Within GAM, monoclinic La4PtPS2 in P2/m is found to have a density of states N(E) averaged over approximately EF ± 0.2 eV of 0.995 states/eV per atom.
Within SG4, Rh2Pd3 in R-3m (at 2 GPa) is found to have a density of states N(E) averaged over approximately EF ± 0.2 eV of 1.696 states/eV per atom.
Within HSE06 hybrid DFT, tetragonal Li4Cu3 in I4/mmm is found to have a density of states N(E) averaged over approximately EF ± 0.2 eV of 0.313 states/eV per atom.
Within TM, trigonal Sc2TiP3 in P-3m1 is found to have a density of states N(E) averaged over approximately EF ± 0.2 eV of 0.366 states/eV per atom.
trigonal dicopper tin trisulfide in P-3m1 was studied in WC, where its density of states N(E) averaged over approximately EF ± 0.2 eV equals 0.561 states/eV per atom.
orthorhombic Nb3GaN in Cmcm was studied in DFT (PBEsol), where its density of states N(E) averaged over approximately EF ± 0.2 eV equals 0.497 states/eV per atom, its VRH shear modulus G equals 102.3 GPa, its Hill-averaged Young's modulus equals 266.0 GPa, its isotropic Poisson ratio (VRH) equals 0.300, its isotropic aggregate VP equals 6.510 km s⁻¹ and its polycrystalline shear wave velocity equals 3.479 km s⁻¹.
Within SCAN+rVV10, orthorhombic Fe2Pt7 in Fmmm is found to have a density of states N(E) averaged over approximately EF ± 0.2 eV of 0.660 states/eV per atom, a spin polarization near the Fermi level of -22.11 % and a largest local magnetic moment (spin contribution) of 3.444 Bohr magnetons.
Within OFR2, tetragonal CuGeBi2 in I-42d is found to have a density of states N(E) averaged over approximately EF ± 0.2 eV of 0.471 states/eV per atom.